{"formula": "GaGeSbSe", "sg": "P3m1", "xc": "HSE06", "calculated electronic band gap [eV]": 0.69}
{"formula": "AgO₈ScW₂", "sg": "P1", "xc": "HSE06", "calculated electronic band gap [eV]": 3.39}
{"formula": "BiCa₄OSb", "sg": "I4mm", "xc": "GW (G0W0 from r2SCAN)", "calculated electronic band gap [eV]": 2.06}
{"formula": "BaAu2Ga", "sg": "Pnma", "xc": "r²SCAN", "calculated electronic band gap [eV]": 0.00}